Within r2SCAN+rVV10, K₃PaSe₈ (I4̄2m, tetragonal) is found to have a formation energy of -1.07 eV/atom. Within r2SCAN, CsRbSbF₅ (Cmcm, orthorhombic) is found to have a formation energy of -2.83 eV/atom. La₄IrTe₂Se (P2/m, monoclinic) was studied in r2SCAN+rVV10, where its formation energy equals -1.69 eV/atom. Within r2SCAN, MoMnRhGe (F-43m) is found to have a formation energy of -0.29 eV/atom. KHoZnSe₃ (Cmcm, orthorhombic) was studied in r2SCAN+rVV10, where its formation energy equals -1.63 eV/atom. Cu₅Au₆Zn (P2/m, monoclinic) was studied in r2SCAN, where its formation energy equals -0.09 eV/atom. Within r2SCAN, La2Ag2GeSi (P3m1) is found to have a formation energy of -0.67 eV/atom. Nb5Rh4Au (P4/mmm) was studied in r2SCAN, where its formation energy equals -0.39 eV/atom. Pd₃Au₂Sn (Cmmm, orthorhombic) was studied in r2SCAN, where its formation energy equals -0.30 eV/atom. CoIr₂ (Cm, monoclinic) was studied in r2SCAN, where its formation energy equals 0.02 eV/atom. GeSe (Imm2) was studied in r2SCAN+rVV10, where its formation energy equals -0.14 eV/atom. Measurements on GeSe (Pnma) find a formation enthalpy of -50.3 kJ/mol, or -0.261 eV/atom (298.15 K, fluorine combustion calorimetry). Within r2SCAN+rVV10, CdBeBr₄ (P4̄2c, tetragonal) is found to have a formation energy of -1.05 eV/atom.